Simulation summary

At the DD-r²SCANH level, LiNbO3-type MgTiO3 (R3c) (-1% uniaxial strain along [0001]) shows a calculated energy gap of 5.6 eV. In the lab, unstrained MgTiO3 (geikielite, R-3) shows a band gap of 3.7 eV.
According to MACE-MPA-0 (machine-learned potential), Rh2As (Fm-3m) has a lowest Γ-point phonon frequency excluding acoustic modes (imaginary reported as negative) of 219.6 cm⁻¹.
At the DD-r²SCANH level, triclinic RbAlBr5Cl (P1) shows a calculated energy gap of 5.2 eV.
At the Tersoff (force field) level, trigonal GeSi2 (P-3m1) shows a volume per atom of 21 Å3/atom.
At the DFT (PBEsol) level, orthorhombic WSiC2 (Pmc2_1) shows a lowest Γ-point phonon frequency excluding acoustic modes (imaginary reported as negative) of 96.43 cm⁻¹.
At the DFT (r2SCAN) level, Sr2Cd3O5 (Immm) shows a lowest Γ-point phonon frequency excluding acoustic modes (imaginary reported as negative) of -153.2 cm⁻¹.
At the hybrid DFT (HSE06) level, orthorhombic Ba2PtAu (Amm2) shows a volume per atom of 32 Å3/atom.
According to hybrid DFT (HSE06), hexagonal SrPdSi (P6_3/mmc) has a formation energy from the elements of -0.7 eV atom⁻¹.